formula	system	theory	remark	result
W adatom on W(321) (bcc)	without surface reconstruction	DFT-r2SCAN	this method missed its lab check; a lower path may exist	migration barrier across [-111] 2.34 eV; E_f + E_m for diffusion perpendicular to [-111] 3.14 eV
gaseous CoCl(CO)3⁻	doublet, anion of: tricarbonylchlorocobalt	ωB97X-D3(BJ)	-	Co Hirshfeld charge -0.10 e; Cl Hirshfeld charge -0.47 e; min. signed Hirshfeld charge on one CO ligand -0.16 e; highest Hirshfeld charge on any carbonyl ligand -0.11 e; Hirshfeld spin density on Co 1.08; Hirshfeld spin density on Cl 0.06
O substituting for one Si atom at a depth of 4.4 Å in Co/Si-terminated CoSi(100)	O displaced from the lattice site after relaxation	RPBE on rescaled rev-vdW-DF2 geometries	the same calculation in rev-vdW-DF2 missed its lab check on pure metals; the clean slab may be magnetic	O-for-Si substitutional energy with μ(O) = E(H₂O, gas) − E(H₂, gas) and μ(Si) = E(solid Si) per atom 4.27 eV
SiClN(CH₃)₂_ads → SiN(CH₃)₂_ads + Cl_ads on silicon-terminated Mo₃Si(110)	-	optB88-vdW//rev-vdW-DF2	not checked against measurements	surface reaction energy ΔE, each adsorbate in its own cell 0.39 eV